First-principles data

| compound | space group | system | method | remark | electron effective mass m* [m_0] | lab value |
|---|---|---|---|---|---|---|
| NbVNa₂O₆ | Fm3̄m | - | LDA | doubtful | 0.36 | - |
| BaSrHf2O6 | P4/mmm | +1.5% biaxial strain in the (110) plane | PBEsol | - | 0.46 | - |
| Ga₃InSe₄ | P3m1 | -1% equibiaxial strain in (0001) | r2SCAN | - | 0.13 | - |
| HfSiO₄ | Cmmm | - | RPBE+U | - | 0.50 | - |
| zinc-blende CuI | - | - | r2SCAN | - | 0.18 | electron mass 0.33 m_e |
| Al₂LuLaO₆ | I4̄2m | - | PBE | - | 0.73 | - |
| orthorhombic FeS₂ | - | -1.5% equibiaxial strain in (001) | WC | - | 1.47 | - |
| Ti₃Sr₂BaO₉ | P3̄m1 | (0001)-plane biaxial strain: +1%, cell clamped out of plane | mBJ | doubtful: the result may have an error that comes from the set-up or the analysis | 0.81 | - |
| Ti₃N₂O₃ | Cm | - | PBE | - | 0.88 | - |
| Sc₂Ge₂Se₅ | P3̄m1 | - | rev-vdW-DF2 | - | 0.24 | - |
| Ge5SiN8 | Pm | at 5 GPa | PBE | - | 0.29 | - |
| AlSi₂NbO₈ | I4̄m2 | - | PBEsol | - | 1.47 | - |